First-principles data

formula  symmetry  case  functional  static dielectric constant
hexagonal tungsten disulphide (WS2)  P63/mmc  +1% biaxial strain in the (0001) plane  PBE+D3(BJ)  11.8
trigonal LuYO3  P3m1  -  DFT (PBEsol)  19.0